Calculated properties

SnGe in P63/mmc, at 6 GPa; GGA-PBE (remark: doubtful); enthalpy relative to the zinc-blende phase: -18.43 meV/atom
TaGe in No. 194, pressure 4 GPa, wurtzite (B4) input structure; PET-OMAD-S (machine-learned potential); enthalpy relative to the zinc-blende phase: -780.1 meV/atom